Computed values

According to DFT (PBEsol), the (1 1 1) facet of L12 Au3Ag [Pm-3m] (film thickness 9.4 Å) has a work function of 5.07 eV.
According to DFT-LDA, the (10-11) facet of As3P [R-3m] (film thickness 21.7 Å) has a work function of 4.65 eV.
According to WC, the (0001) facet of Na3As-type Rb3As (film thickness 21.8 Å) (remark: doubtful) has a work function of 0.80 eV.
According to DFT (r2SCAN), the (1 0 0) facet of CaPd2As2 [I4/mmm] (film thickness 4.3 Å) has a work function of 4.18 eV.
At the DFT (PBEsol) level, a freestanding sheet of ordered Sn1.5Ge1.5H (Br substituted for the outermost H atoms) shows a work function of 5.47 eV.
According to RPBE, the (1 1 1) facet of Co3Al [Pm-3m] (film thickness 4.1 Å) has a work function of 4.20 eV.
At the DFT (PBEsol) level, the (0 1 0) facet of NiSi [Pmmn] (film thickness 4.9 Å) shows a work function of 4.72 eV. Experimentally, NiSi (Pnma) has a work function of 4.82 eV.
According to DFT (PBEsol), the (10-10) facet of ordered Zr0.5Ti0.5N [R-3m] (film thickness 3.6 Å) has a work function of 3.01 eV.